DFT-LDA predicts that BiSb3Se6 (space group R3m) (-4.5% biaxial strain in the (0001) plane) has a ΔE vs. the undeformed cell of 35.95 meV/atom and a mean biaxial stress (tension positive) of -5.047 GPa.
rigid-ion Morse (force field) predicts that tetragonal O3SnSr (+3% biaxial strain in the (100) plane) has a ΔE vs. the undeformed cell of 21.41 meV/atom and a mean biaxial stress (tension positive) of 8.156 GPa.
PET-MAD-S 1.6 (machine-learned potential) predicts that CdHgZn2S4 (space group P3m1) (-1% biaxial strain in the (0001) plane) has a ΔE vs. the undeformed cell of 1.467 meV/atom and a mean biaxial stress (tension positive) of -1.065 GPa.
DFT (PBEsol) predicts that In2PAs (space group R3m) (-1.5% biaxial strain in the (0001) plane) has a ΔE vs. the undeformed cell of 4.925 meV/atom and a mean biaxial stress (tension positive) of -1.976 GPa.
SevenNet-l3i5 (machine-learned potential) predicts that ordered Si0.5Ge0.5 (space group R-3m) (+2% biaxial strain in the (0001) plane, other dimensions held) has a ΔE vs. the undeformed cell of 10.24 meV/atom and a mean biaxial stress (tension positive) of 3.562 GPa.
MACE-MPA-0 (machine-learned potential) gives ordered CuIn0.5Al0.5O2 (space group P2/m) (-2.4% biaxial strain in the (001) plane, other dimensions held) a ΔE vs. the undeformed cell of 13.76 meV/atom and a mean biaxial stress (tension positive) of -7.910 GPa.
PBE+rVV10L gives 2H-Te2W (space group P63/mmc) (-3% biaxial strain in the (0001) plane) a ΔE vs. the undeformed cell of 23.39 meV/atom and a mean biaxial stress (tension positive) of -5.138 GPa.
SevenNet-l3i5 (machine-learned potential) gives CoCs2F6Na (space group R-3m) (+1% biaxial strain in the (0001) plane, other dimensions held) a ΔE vs. the undeformed cell of 0.854 meV/atom and a mean biaxial stress (tension positive) of 0.763 GPa.
DFT-LDA predicts that a sheet of C (-1% uniaxial strain in its plane, at right angles to a shortest lattice vector) (remark: doubtful: the k-mesh, or the interpolation on it, may be too coarse) has a ΔE vs. the undeformed cell of 2.168 meV/atom and a uniaxial membrane stress (negative in compression) of -3.114 N/m.
SevenNet-0 (machine-learned potential) predicts that Pt2Ni2GeSi3 (space group Pm) (+1.6% biaxial strain in the (001) plane) has a ΔE vs. the undeformed cell of 3.522 meV/atom and a mean biaxial stress (tension positive) of 2.489 GPa.
CHGNet 0.3.0 (machine-learned potential) gives ordered BaZr0.5Ti0.5O3 (space group Amm2) (+1.12% shear strain between [010] and [100]) a ΔE vs. the undeformed cell of 0.356 meV/atom and a τ of 0.711 GPa.
MACE-MPA-0 (machine-learned potential) gives Co2Si2TaTi (space group Pmn21) (+1.5% uniaxial strain along [001]) a ΔE vs. the undeformed cell of 2.268 meV/atom and a uniaxial stress (tension positive) of 3.686 GPa.
PET-MAD-S 1.6+D3(BJ) (machine-learned potential) predicts that Sc4InN5 (space group R-3m) (+1.6% biaxial strain in the (0001) plane) has a ΔE vs. the undeformed cell of 8.431 meV/atom and a mean biaxial stress (tension positive) of 7.191 GPa.
DFT (PBE) gives baddeleyite-type O2Ti (+1% biaxial strain in the (100) plane) (remark: doubtful: it includes the strain energy of another functional's geometry) a ΔE vs. the undeformed cell of -5.549 meV/atom.
rigid-ion Morse (force field) gives ordered Mg0.5Zn0.5O (space group P-4m2) (+1.2% biaxial strain in the (001) plane) a ΔE vs. the undeformed cell of 0.657 meV/atom and a mean biaxial stress (tension positive) of 0.715 GPa.
SevenNet-l3i5+D3(BJ) (machine-learned potential) gives wurtzite OZn (-2.4% biaxial strain in the (0001) plane, other dimensions held) a ΔE vs. the undeformed cell of 14.23 meV/atom and a mean biaxial stress (tension positive) of -8.187 GPa.
PET-OMAD-S (machine-learned potential) gives SeSn3Te2 (space group P-3m1) (+2.4% biaxial strain in the (0001) plane) a ΔE vs. the undeformed cell of 4.804 meV/atom and a mean biaxial stress (tension positive) of 1.130 GPa.
r2SCAN meta-GGA predicts that BaOSZn (space group Cmcm) (-1% uniaxial strain along [100]) has a ΔE vs. the undeformed cell of 0.650 meV/atom and a uniaxial stress (tension positive) of -1.069 GPa.
PET-OMAD-S (machine-learned potential) gives TaWN2 (space group P3m1) (-1.6% biaxial strain in the (0001) plane) a ΔE vs. the undeformed cell of 6.885 meV/atom and a mean biaxial stress (tension positive) of -5.567 GPa.
PET-MAD-S 1.6 (machine-learned potential) predicts that Al5CuW2 (space group P4/mmm) (+1.6% biaxial strain in the (110) plane, other dimensions held) has a ΔE vs. the undeformed cell of 8.973 meV/atom and a mean biaxial stress (tension positive) of 6.070 GPa.
r2SCAN meta-GGA predicts that NbO6ScSr2 (space group I4/m) (+3% uniaxial strain along [100]) has a ΔE vs. the undeformed cell of 7.603 meV/atom and a uniaxial stress (tension positive) of 6.372 GPa.
DFT (PBE) predicts that AlGaO3 (space group R3c) (-1% uniaxial strain along [0001]) has a ΔE vs. the undeformed cell of 1.071 meV/atom.
MACE-MPA-0+D3(BJ) (machine-learned potential) predicts that BiSbS3 (space group R3m) (-1.5% uniaxial strain along [1-100]) has a ΔE vs. the undeformed cell of 0.849 meV/atom and a uniaxial stress (tension positive) of -0.725 GPa.
PET-MAD-S 1.6 (machine-learned potential) gives ClN2PTa2 (space group Pc) (+2% biaxial strain in the (010) plane, other dimensions held) a ΔE vs. the undeformed cell of 12.71 meV/atom and a mean biaxial stress (tension positive) of 6.692 GPa.
DFT (PBEsol) predicts that Ba2ZrSnO6 (space group P4/mmm) (+1.2% biaxial strain in the (110) plane) has a ΔE vs. the undeformed cell of 3.832 meV/atom and a mean biaxial stress (tension positive) of 3.776 GPa.
SevenNet-l3i5 (machine-learned potential) predicts that ordered In0.5Ga0.5As0.75Sb0.25 (space group R3m) (+1.5% uniaxial strain along [0001], other dimensions held) has a ΔE vs. the undeformed cell of 1.683 meV/atom and a uniaxial stress (tension positive) of 1.268 GPa.
DFT (PBE) gives SrPbTi2O6 (space group I-42m) (+2.25% biaxial strain in the (110) plane, other dimensions held) a ΔE vs. the undeformed cell of 13.90 meV/atom and a mean biaxial stress (tension positive) of 7.910 GPa.
PET-MAD-S 1.6 (machine-learned potential) predicts that Pb3CdSe4 (space group C2/m) (+3% biaxial strain in the (100) plane) has a ΔE vs. the undeformed cell of 9.436 meV/atom and a mean biaxial stress (tension positive) of 1.840 GPa.
CHGNet 0.3.0+D3(BJ) (machine-learned potential) gives Al2BiLaO6 (space group R32) (-4.5% biaxial strain in the (0001) plane) a ΔE vs. the undeformed cell of 46.53 meV/atom and a mean biaxial stress (tension positive) of -17.62 GPa.
DFT (PBEsol) predicts that HfMgO5Ti (space group Amm2) (-3.6% uniaxial strain along [001], other dimensions held) (remark: doubtful) has a ΔE vs. the undeformed cell of 14.78 meV/atom.
MEAM (force field) gives CoFe2Mn2 (space group Cm) (+3.6% biaxial strain in the (001) plane, other dimensions held) a ΔE vs. the undeformed cell of 31.59 meV/atom and a mean biaxial stress (tension positive) of 10.84 GPa.
SevenNet-0+D3(BJ) (machine-learned potential) gives ordered In0.5Ga0.5AlO3 (space group R3) (+3% uniaxial strain along [11-20], other dimensions held) a ΔE vs. the undeformed cell of 9.552 meV/atom and a uniaxial stress (tension positive) of 10.14 GPa.